C15H19NO3 in P21; r2SCAN+rVV10; effective mass of electrons 18.00 m_e
LiTlPbCl4 in P21/m; r2SCAN+rVV10; effective mass of electrons 0.64 m_e
KMoO3F in P21/m; r2SCAN; effective mass of electrons 3.40 m_e
Ca2Cu2ZrS5 in C2/m; r2SCAN; effective mass of electrons 0.50 m_e
C28H16Br4N4 in P-1; r2SCAN+rVV10; effective mass of electrons 3.20 m_e
K3TbY2S6 in C2/m; r2SCAN+rVV10; effective mass of electrons 0.56 m_e
Cs2Ca2P6O18·2H2O in P21/c; r2SCAN; effective mass of electrons 0.52 m_e
SrTe3S6 in Cmc21; r2SCAN+rVV10; effective mass of electrons 0.55 m_e
BaAsS2 in P21/c; r2SCAN+rVV10; effective mass of electrons 0.78 m_e
Gd5O4(TeO3)2Cl3 in C2/m; r2SCAN; effective mass of electrons 1.60 m_e
Ba3SmRu2O9 in P63/mmc; r2SCAN; effective mass of electrons 1.80 m_e
Na6TiBr8 in R-3m; r2SCAN+U+rVV10; effective mass of electrons 11.00 m_e
KPuTiO5 in C2/c; r2SCAN; effective mass of electrons 32.00 m_e
LiBiMgO4 in Imma; r2SCAN; effective mass of electrons 0.41 m_e
C12H8ClNO2S2 in P-1; r2SCAN+rVV10; effective mass of electrons 8.40 m_e
VMoTe4 in P-6m2; r2SCAN+rVV10; effective mass of electrons 1.40 m_e
CdGaPS in R3m; r2SCAN; effective mass of electrons 0.14 m_e
Ba2MnSi2O7 in P42/mnm; r2SCAN+U; effective mass of electrons 0.51 m_e
ZnCoGeO4 in Cmcm; r2SCAN+U; effective mass of electrons 0.31 m_e
C22H18Cl2N2Pd in P-1; r2SCAN+rVV10; effective mass of electrons 28.00 m_e
Hg2CdTe3 in Cc; HSE06 with spin–orbit coupling; effective mass of electrons 0.03 m_e
Rb3Au3Sb2 in R-3m; r2SCAN+rVV10; effective mass of electrons 0.31 m_e
TlBaScF6 in P312; r2SCAN; effective mass of electrons 1.10 m_e
KRhGeO4 in Imma; r2SCAN; effective mass of electrons 2.10 m_e